Simulation summary

We ran r2SCAN on Cu2ZrSe3 in C2/m and found that its hole conductivity effective mass (directional harmonic mean) is 0.505 m_e and its Γ-point frequency of the computational cell's topmost phonon branch is 271.9 1/cm. We ran LDA on Sn2ZrF8 in C2/m and found that its E_f is -3.12 eV/atom. When In3Al2N2P3 in R3m is calculated with TM (remark: doubtful: it includes the strain energy of another functional's geometry), the E_f is -0.21 eV/atom. When SrCdCu2As2 in P-3m1 is calculated with TM, the density of electronic states g(E) within roughly 0.2 eV on either side of the Fermi level is 0.106 states/eV per atom. When LiAg2SbS4 in I-4 (-0.5% uniaxial strain along [110]) is calculated with HSE06, the mean atomic volume is 23.5 A^3/atom. When Y3Ru2Ga in P4/mmm is calculated with LDA, the density of electronic states g(E) within roughly 0.2 eV on either side of the Fermi level is 0.523 states/eV per atom. When CdZn5S4Se2 in P3m1 (at 1 GPa) is calculated with LDA, the mean atomic volume is 20.3 A^3/atom. We ran PET-MAD-S 1.6 (machine-learned potential) on Cs2K2BeAs2 in R-3m and found that its C44 is 2.58 GPa and its Poisson's ratio νH in the Hill approximation is 0.349.